First-principles data

Ni(O₂)F (space group C222₁) / r²SCAN+U / magnetic moment per atom 0.25 μB/atom
NaAgCrBr6 (space group P312) / r²SCAN+U+rVV10 / shortest Cr–Br distance 2.52 Å / shortest Ag–Br distance 2.72 Å / shortest Na–Br distance 2.93 Å
Ti₂Zn₂In (space group Cmmm) / r2SCAN / density of states at the Fermi level 0.41 per eV per atom
SnTe (space group R3m) / HSE06 / calculated smallest direct gap 0.34 eV / calculated energy gap including spin-orbit interaction 0.18 eV / calculated minimum direct band gap with spin-orbit coupling 0.18 eV; vs expt.: SnTe (NaCl type, Fm-3m): band gap 0.3 eV; SnTe (phase not stated): band gap 0.3 eV (4 K, approximate)
Ti₆FeGe₂ (space group P6̄2m) / r2SCAN / E_form -0.45 eV/atom
BaLuCuSe₂S (space group Cmcm) / r²SCAN with spin–orbit coupling / spin-orbit splitting energy Δ0 of the valence band 0.13 eV / spin splitting ΔEVB 0.00 meV / valence-band spin-splitting constant 0.00 eV Å / CB spin splitting 0.00 meV / conduction-band spin-splitting coefficient α 0.00 eV Å
AgInF₆ (space group R3̄) / r2SCAN / hole effective mass mh* in the (001) plane 16 m_e
EuCuAs (space group P6₃/mmc) / r2SCAN / As 4s-band center vs. EF (occupied states) -11.45 eV / n(As 4p) per atom summed over filled states 4.0 / As 4p-band center vs. EF (occupied states) -3.31 eV
Au2RhIn (space group P4/mmm) / r2SCAN / average volume per atom 17.0 Å³/atom
C₈H₁₆Cl₂N₄O₂ (space group P2₁) / r²SCAN with spin–orbit coupling / spin splitting ΔEVB 1 meV / CB spin splitting 0.00 meV
Na₄Sc₃InS₈ (space group R3̄m) / r2SCAN / hole effective mass mh* in the (001) plane 0.70 m_e / c-axis hole effective mass 6.5 m_e
NbZn₂Al (space group P4/mmm) / r2SCAN / G-modulus 92.8 GPa / E 227 GPa / Poisson ratio 0.22 / crystal density 6.93 g/cc / incompressibility K 137 GPa / universal elastic anisotropy index 0.05
K₂Cu₃PdF₁₂ (space group C2) / r²SCAN+U / E_form -2.08 eV/atom
KPdPu2S4 (space group Cmcm) / r2SCAN / magnetization 0.55 T / spin polarisation at the Fermi level 85 %
NaPu₂F₈ (space group P1̄) / r²SCAN+U / mean net atomic charge of Na from Bader analysis 0.92 e / mean net atomic charge of Pu from Bader analysis 2.62 e / mean net atomic charge of F from Bader analysis -0.77 e
La₂CoPd₃Ge₄ (space group P4mm) / r2SCAN / mean net atomic charge of La from Bader analysis 1.58 e / mean net atomic charge of Co from Bader analysis -0.42 e / mean net atomic charge of Pd from Bader analysis -0.68 e / mean net atomic charge of Ge from Bader analysis -0.17 e